With DFT-HSE06, we obtain for a Be–vacancy defect pair (Be_{In}–v_{P}) in InP (in its lowest form at each charge) a V_rel (q = 0) of -28.5 Å3, a min. slope of formation energy vs. (001) biaxial tensile strain across orientational variants of the defect, charge 0 of 93 meV/%, a (dE_f/dε_∥)_max over orientations, (001) biaxial strain, tension positive, q = 0 of 156 meV/%, a strain derivative of the defect formation energy for uniaxial stress along [110] (tensile strain positive), charge state 0, minimum over defect orientations of 17 meV/% and a strain sensitivity of the defect formation energy under [110] uniaxial tensile stress, signed maximum over orientations (q = 0) of 138 meV/%.
With DFT-r2SCAN, we obtain for a C–N defect pair (C_{O}–N_{O}) in baddeleyite (ZrO2) (charge +3, on the O site with 3 Zr at 2.05 to 2.16 Å) an atoms-in-molecules (AIM) charge of one zirconium atom 2.2 Å from the defect's center of 2.58 e, an atoms-in-molecules (AIM) charge of one oxygen atom 2.5 Å from the defect's center of -1.32 e, an atoms-in-molecules (AIM) charge of one zirconium atom 2.6 Å from the defect's center of 2.61 e, an atoms-in-molecules (AIM) charge of one oxygen atom 2.6 Å from the defect's center of -1.34 e, an O Bader charge (mean of 2 atoms, 2.7 Å from defect centre) of -1.31 e and an atoms-in-molecules (AIM) charge of one oxygen atom 2.8 Å from the defect's center of -1.36 e.
Calculations on MoCl4 + Cl2 → MoCl6 (gas phase, oxidative addition) with r2SCAN-D4 on a saddle from the learned potential OrbMol-v2 (remark: not checked against measurements; DFT didn't confirm this saddle) yield a saddle-point electronic energy on the singlet PES relative to the reactant asymptote of 14.4 kJ mol⁻¹.
With ωB97M-V/C-PCM//B3LYP-D4, we obtain for the aqueous cleavage of the Si-Ge bond of Si(OH)2-Ge on an edge of a ten-atom cage cut from silicon and capped with H, as on a (100) face, with Si elsewhere (a cluster model of SiGe) by HF (3 further explicit waters, etchant at 1 mol/L, associative path) (remark: this method missed its lab check; the change with temperature is unreliable; ωB97M-V's barriers for Ge and SiGe are far above those from measured etch rates) a log₁₀(k_TST/s⁻¹) per bond (80 °C, [etchant] = 1 M) of 2.0.
Calculations on Ga on the Rh site (Ga_{Rh}) in RhAl (space group Pm-3m) with DFT-r2SCAN (remark: not checked against measurements) yield a defect formation energy of dissolved Ga, chemical potentials fixed by bulk Ga and bulk Rh of 3.40 eV.
With DFT-HSE06, we obtain for Ag on the Al site (Ag_{Al}) in α-AlF3 (space group R-3c) (remark: this charge state isn't settled) a shortest Ag–F separation, defect charge +2 of 1.87 Å, a displacement of Ag from the lattice site in charge state +2 of 0.00 Å, a shortest Ag–F separation, defect charge +1 of 1.89 Å, a displacement of Ag from the lattice site in charge state +1 of 0.00 Å, a shortest Ag–F separation, defect charge 0 of 2.00 Å and a displacement of Ag from the lattice site in charge state 0 of 0.00 Å.
Calculations on the reaction O-H* + ZnMe2 → O-ZnMe* + CH4 (first ligand exchange) on α-cristobalite SiO2(101) slab with 4.9 single Si–OH groups per square nanometer of surface (1.63 nm² cell) with transition-state theory on RPBE//r2SCAN+rVV10 (remark: r2SCAN+rVV10 missed its lab check on barriers) yield a common logarithm of the reaction rate in s⁻¹ per open site under 1 Torr of reactant gas at 100 °C of -11.4, a common logarithm of the reaction rate in s⁻¹ per open site under 1 Torr of reactant gas at 200 °C of -8.8, a common logarithm of the reaction rate in s⁻¹ per open site under 1 Torr of reactant gas at 300 °C of -7.0 and a common logarithm of the reaction rate in s⁻¹ per open site under 1 Torr of reactant gas at 400 °C of -5.8.
With HSE06 at r2SCAN's lattice, we obtain for interstitial C next to interstitial H in C (space group Fd-3m) (charge 0, Cs symmetry, local vibrational mode: the 3rd highest of 7, a bend or wag of H across its bond to C) a harmonic vibrational wavenumber of 1824 1/cm.
Calculations on a La–Ti defect pair (La_{Hf}–Ti_{Hf}) in hafnon (HfSiO4) (charge +1, spin 1, about C1 symmetry, nucleus: O with 1 Si at 1.65 Å and 1 Hf at 2.08 Å, 7.05 Å from the atom with the most spin) with r2SCAN on HSE06 geometries yield a ¹⁷O CQ of -7.50 MHz and an atomic spin population (Voronoi partitioning) of 0.480 electrons.
With PBEsol on r2SCAN geometries, we obtain for Ni migration by the vacancy mechanism in OsAl (space group Pm-3m) (on Al's site, paired with a vacancy of Al) (remark: not checked against measurements; in the lowest pair an atom of Os has filled the Al vacancy and left its own site empty) a solute–vacancy binding energy (positive = attractive) of 0.19 eV.
With DFT-r2SCAN, we obtain for an O atom (bonded to 2 Ga and 1 Zn; 3.23 Å from the defect) at an O vacancy holding one H (charge -1; as H on metal; the missing O was bonded to 2 Ga and 1 Zn; nearest metals Ga at 1.9 Å, Zn at 2.1 Å, Ga at 2.6 Å, Zn at 3.0 Å and Zn at 3.1 Å) in Ga-Zn-O in the amorphous phase (Ga:Zn at. ratio 1:1) (remark: such values missed their lab check; a learned potential made the glass; metals trap two of the electrons) a ¹⁷O quadrupolar coupling constant C_Q of 4.57 MHz and an electric field gradient asymmetry parameter of 0.59.
With DFT-HSE06, we obtain for a Sn–O defect pair (Sn_{In}–O_{i}) in bixbyite In2O3 (charge 0, spin 1/2, on the In site with 6 O at a mean 2.19 Å, about C1 symmetry, nucleus: In with 6 O at 2.13 to 2.31 Å, 3.17 Å from the atom with the most spin) (remark: this charge is never the stable one; the isotropic part lacks core polarization) a ¹¹⁵In hyperfine A-tensor eigenvalue with the smallest absolute value of -53.1 MHz, an A(¹¹⁵In) principal value (second largest in magnitude) of -53.8 MHz and a ¹¹⁵In hyperfine A-tensor eigenvalue with the largest absolute value of -57.1 MHz.
Calculations on gaseous Cr(CO)5(NH3) (name: amminepentacarbonylchromium) with binary-encounter-Bethe (BEB) theory on Hartree-Fock orbitals with an ωB97M-V threshold (remark: not checked against measurements; its ionization threshold is unsure) yield an electron-impact total ionization cross section (TICS) at 8 eV of 0.171 Å², an electron-impact total ionization cross section (TICS) at 10 eV of 0.829 Å², an electron-impact total ionization cross section (TICS) at 12 eV of 1.48 Å², an electron-impact total ionization cross section (TICS) at 15 eV of 2.31 Å², an electron-impact total ionization cross section (TICS) at 20 eV of 4.90 Å² and an electron-impact total ionization cross section (TICS) at 30 eV of 11.0 Å².
With G0W0@ωB97X-D3(BJ)//ωB97X-D3(BJ), we obtain for gaseous Ni(dmap) (name: (1-dimethylamino-2-propoxo)nickel) (remark: not checked against measurements) a BE of occupied level 25 (levels counted from the highest, degeneracies grouped) of 16.8 eV, a BE of occupied level 26 (levels counted from the highest, degeneracies grouped) of 16.9 eV, a BE of occupied level 27 (levels counted from the highest, degeneracies grouped) of 18.4 eV, a BE of occupied level 28 (levels counted from the highest, degeneracies grouped) of 20.4 eV, a BE of occupied level 29 (levels counted from the highest, degeneracies grouped) of 22.4 eV and a BE of occupied level 30 (levels counted from the highest, degeneracies grouped) of 23.6 eV.
With r2SCAN ΔSCF on r2SCAN+rVV10 geometries, we obtain for a C atom (in C4H10AlO; bonded to 3 H and C; one of 2 alike) of the adsorbed product of the step O-H* + AlMe2(OiPr) → O-AlMe(OiPr)* + CH4 on OH-terminated amorphous Ta2O5 (4.7 OH nm⁻²) (coverage 0.79 per nm²) (remark: its lab check passed, but had no case like this; one small patch, and a learned potential made the glass; the surface is metastable, as it has a lower form; the product may have lower forms) a C 1s core-level binding energy (CLBE, from the surface's pre-adsorption vacuum level, aligned to one measured peak) of 289.32 eV.
Calculations on inward migration of Cl at the Al3Ta(110) surface with Al termination (1.4 Cl atoms/nm², from its most stable site on the surface to that 2.15 to 5 Å deep) with BEEF-vdW + harmonic transition-state theory on rescaled rev-vdW-DF2 geometries and vibrations (remark: not checked against measurements; rough, as the saddle is mainly a motion of other atoms; the saddle leads to a state with a displaced host atom) yield a log10 k (k in s⁻¹) at 200 °C of -65.7, a log10 k (k in s⁻¹) at 300 °C of -52.1 and a log10 k (k in s⁻¹) at 400 °C of -42.6.
With harmonic transition-state theory on rev-vdW-DF2, we obtain for SiF2N(CH3)2* ⟶ SiFN(CH3)2* + F* on the Si-terminated ZrSi2(021) surface (c < a < b) (remark: this method missed its lab check on barriers) a 200 °C forward rate constant, log10(k/s⁻¹) of 0.2, a 300 °C forward rate constant, log10(k/s⁻¹) of 2.3, a 400 °C forward rate constant, log10(k/s⁻¹) of 3.8 and a common logarithm of the rate constant of the back reaction in s⁻¹ per site, at 300 °C and unit coverages of 3.1.
Calculations on F on O's site in amorphous InGaZnO4 (at an O site originally bonded to Ga at 1.86 Å, Zn at 1.97 Å, In at 2.21 Å) with DD-PBE0 (remark: a learned potential made the glass; not checked against measurements; one site in one model; includes a lasting rearrangement of the glass) yield a Fermi level, counted upwards from the conduction band minimum, at which the ion takes two electrons and parts into a neutral O vacancy and a distant ion (charge +1) of 0.21 eV.
With DFT-r2SCAN, we obtain for Al-for-Si substitution at the (211) twin boundary in C11b WSi2 (one solute atom per 0.85 nm²) (remark: not checked against measurements) a fracture-surface segregation energy, lowest over the sites of both surfaces, relative to substitutional solute in bulk WSi2 (negative = attractive) of 0.15 eV.
With LAK on r2SCAN geometries, we obtain for the 24 In atoms in In-Ga-O in the amorphous phase (In:Ga at. ratio 1:2) (defect-free, quenched sample 5) (remark: such values missed their lab check, which had only other elements; a learned potential made the glass) a mean absolute ¹¹⁵In quadrupolar coupling constant C_Q over all sites of 220 MHz, an average magnitude of C_Q(¹¹⁵In) for the 15 In atoms bonded to 5 O of 219 MHz and an average magnitude of C_Q(¹¹⁵In) for the 9 In atoms bonded to 6 O of 223 MHz.
With binary-encounter-Bethe (BEB) theory on G0W0 levels//ωB97X-D3(BJ), we obtain for gaseous SOF2 (name: thionyl fluoride) (remark: not checked against measurements) an electron-impact total ionization cross section (TICS) at 15 eV of 0.157 Å², an electron-impact total ionization cross section (TICS) at 20 eV of 0.985 Å², an electron-impact total ionization cross section (TICS) at 30 eV of 2.95 Å², an electron-impact total ionization cross section (TICS) at 50 eV of 5.11 Å², an electron-impact total ionization cross section (TICS) at 70 eV of 5.99 Å² and an electron-impact total ionization cross section (TICS) at 100 eV of 6.36 Å².
Calculations on an O atom (bonded to 2 In and 1 Zn; to 2 In and 2 Zn without the defect; 2.88 Å from the defect) at an O vacancy with one H 2.9 Å away (charge -1; as H on metal; the missing O was bonded to 1 In and 3 Zn; the metals nearest to the vacant site are Zn at 1.5 Å, Zn at 1.6 Å, Zn at 1.9 Å, In at 2.7 Å and In at 2.9 Å) in In-Zn-O in the amorphous phase (In:Zn at. ratio 1:2) with DFT-r2SCAN (remark: not checked against measurements; a learned potential made the glass; metals trap two of the electrons, and in HSE06 such forms are almost never as stable as charge +1; without the cell's charged background, about 0.2 eV higher per unit of positive charge; with the core hole its sign may differ) yield an initial-state O 1s binding energy relative to the average for oxygen in the defect-free film of -0.30 eV and an initial-state contribution to the O 1s binding energy shift, referenced to the same atom with no defect present of 0.15 eV.
With r2SCAN+rVV10//rev-vdW-DF2, we obtain for Ni(tmeda)Cl2 adsorbed on Al-terminated NiAl(100) (tmeda: tetramethylethylenediamine) (remark: the same calculation in rev-vdW-DF2 missed its lab check; may be bound too weakly, as this method favours another spin; some starts fell apart, so it may be short-lived) a surface binding energy of the adsorbate, Eb (negative if bound) of -4.85 eV and a formation energy referenced to solid Ni and gas-phase CH4, NH3, HCl and H2 of 0.22 eV.
With DFT-r2SCAN, we obtain for an O atom (bonded to 2 In and 1 Ga; to 3 In and 1 Ga without the defect; 2.98 Å from the defect) at interstitial H (charge -1; as a hydroxyl; nearest metals In at 2.8 Å, In at 2.8 Å, In at 3.0 Å, In at 3.0 Å and In at 3.2 Å) in amorphous In-Ga oxide (In:Ga = 2:1) (remark: such values missed their lab check; a learned potential made the glass; metals trap two of the electrons, and in HSE06 such forms are almost never as stable as charge +1; includes a lasting rearrangement of the glass) a ¹⁷O quadrupolar coupling constant C_Q of 5.72 MHz and an electric field gradient asymmetry parameter of 0.40.
Calculations on N/Ru(10-10) with 8.7 N atoms nm⁻² adsorbed on the originally clean surface (0.92 nm² cell) with RPBE//r2SCAN+rVV10 (remark: r2SCAN+rVV10 missed its lab check on level shifts; r2SCAN+rVV10's magnetism here may be an artefact) yield a vacuum level relative to the Fermi level of 5.57 eV and a change in work function from the unmodified surface of 1.00 eV.
With DD-RSH-CAM, we obtain for Pd on the B site (Pd_{B}) in cubic BAs a shortest Pd–As separation, defect charge 0 of 2.28 Å, a displacement of Pd from the lattice site in charge state 0 of 0.22 Å, a shortest Pd–As separation, defect charge -1 of 2.27 Å and a displacement of Pd from the lattice site in charge state -1 of 0.12 Å.
Calculations on W on Ga's site in luzonite Ga3AlAs4 (space group P-43m) (an ordered alloy) with DFT-r2SCAN yield a Bader charge of the W atom in charge state +1 of 1.01 e and a Bader charge of the W atom in charge state -1 of 0.74 e.
With PBEsol on r2SCAN geometries, we obtain for a recoiling Si atom in Si2N2O (sinoite structure, axes c < b < a, bonded to 3 N and 1 O, 200-atom cell at 0 K, kicked about 3° off [100], 59° from pointing at a bonded neighbour, on a line that passes 1.5 Å from the N atom 0.9 Å ahead, one trajectory after a recoil of 51.4 eV) (remark: not checked against measurements; run without spin, though a magnetic state lies lower) a stored defect energy after relaxation of 18.16 eV.
With r2SCAN with half a core hole, we obtain for an O atom (of a hydroxyl; neighbours In at 2.13 Å (which has 6 O), In at 2.16 Å (6 O); H at 0.992 Å; 0.99 Å from the defect) at interstitial H (charge +1; as a hydroxyl; nearest metals In at 2.6 Å, In at 2.7 Å, In at 3.0 Å, In at 3.1 Å and In at 3.1 Å) in In-Zn-O in the amorphous phase (In:Zn at. ratio 2:1) (1 eV broadening, energy scale calibrated to ZnO's measured peak) (remark: such values missed their lab check; a learned potential made the glass; includes a lasting rearrangement of the glass) a photon energy at which the O K-edge absorption cross section first reaches 0.25 Mb of 532.67 eV, an O K-edge absorption centroid position in the 528–548 eV window of 539.97 eV, a position of the 1st of 2 absorption peaks at the O K edge of 534.3 eV and an O K-edge XAS peak position (peak 2 of 2) of 540.6 eV.
With DFT-PBEsol, we obtain for the band of the umbrella of CH3 bonded to Al and Mo (one mode per cell) at the reacting site after the step AlMe3 → AlMe2* + Me* on bare molybdenum (110) substrate (1.1 nm² cell) (remark: such values missed their lab check in r2SCAN+rVV10; the product may have lower forms) an ω_harm of 1190 1/cm.
Calculations on the AbbA BcA stacking configuration of the parallel MgCl2-on-GaS bilayer (sites lettered from the bottom, anions in capitals, strained to a common lattice) with DFT (LDA) (remark: not checked against measurements) yield a valence band edge Ev relative to the vacuum above the top surface of -6.259 eV and a CB edge position vs. top vacuum level of -3.873 eV.
Calculations on one C atom on free-standing monolayer 1H-WS2 with two S vacancies, one in each face and as close as they can be with RPBE-D3(0) on r2SCAN+rVV10 geometries (remark: r2SCAN+rVV10 missed the one such barrier measured; bonds of the sheet break open; only between two bound sites, not for getting free; leaving the opening costs more; partly strain, at r2SCAN+rVV10's lattice constant) yield a sheet-crossing barrier Eb referenced to the landing site of 0.58 eV.